Computed values

Crystal & System & Theory & Remark & Theoretical gap of the thin slab with its surface states (before the step) [eV] & Highest occupied level of the slab (before the step, relative to vacuum) [eV] & Lowest unoccupied level of the slab (before the step, relative to vacuum) [eV] \\
\hline
Si(111) surface with each topmost Si atom bonded to one Br atom & etch step (*Si)3SiBr + HF(g) → (*Si)2SiBrF + *SiH (HF breaking the Si-Si back bond), 1.15 nm² slab model & HSE06-D3(BJ)//r²SCAN+rVV10 & its k-points omit Γ, so the gap may be too wide & 1.71 & -6.01 & -4.29 \\